Task: estimate the HISS result for Cs₂MgH₄ (I4/mmm) ((100) biaxial strain, ε = +2.4%).
Answer: calculated E_g^dir 4.597 eV

Task: estimate the r²SCAN result for ScMoN₃ (Cmcm).
Answer: ΔE_f -1.0 eV atom⁻¹

Task: estimate the PBEsol result for ordered Sc₀.₆Ga₀.₄N (C2/m).
Answer: frequency of the lowest Γ-point optical mode (negative values denote imaginary frequencies) 112.9 cm^-1, average high-frequency dielectric constant 9.468, orientation-averaged phonon thermal conductivity at room temperature 5.247 W/m-K, Tr(κ_L)/3 at room temperature with zero isotopic mass variance 5.256 W/m-K and n_∞ (orientational average) 3.077

Q: What does AM05 give for Ag₂VPO₆ (C2/m)?
A: The calculated bandgap energy is 1.8 eV.